Task: estimate the r2SCAN+U result for GaCrMoO6 (No. 102) (T = 600 K).
Answer: upper cut-off frequency enclosing 50% of the integrated spectral thermal conductivity κ(ω) 87 1/cm and upper cut-off frequency enclosing 90% of the integrated spectral thermal conductivity κ(ω) 244 1/cm